DFT results

LaGaTeO6 [P-31c], (10-11) surface, ending in half a plane of La over O
functional: r2SCAN
surface energy σ: 1.27 J/m²

Ag2 Ge1 Mg1 O4 [I-4, tetragonal], Ge-site Al
functional: HSE06
(-/0) thermodynamic transition level above the valence band edge: 0.72 eV
(-/0) thermodynamic transition level below the conduction band edge: 1.26 eV